Calculated properties

crystal, space group, method, calculated minimum vertical gap between the valence and conduction bands [eV], volumetric mass density [g cm⁻³], signed distance to the hull of all other phases (positive above) [meV/atom], measured
H2O, C222_1, HSE06+D3, 7.30, 1.17, 64, "H2O (hexagonal ice, P63/mmc): density = 0.917 g/cm³; H2O (ice, P63/mmc): optical gap = 7.4 eV (ultraviolet absorption edge)"